Si, (Zn_Si–N_Si) defect complex, net magnetization 1 μB (q = 0), 0 μB (q = -1) / DD-r2SCAN + one-dimensional multiphonon theory with HSE06 coupling (remark: from an extrapolated curve; near or past the s-wave limit, so it only shows fast capture; such values missed their lab check badly, and real capture can be far faster) / direct multiphonon capture cross-section at 300 K (hole capture at charge -1) 1.2e-13 cm²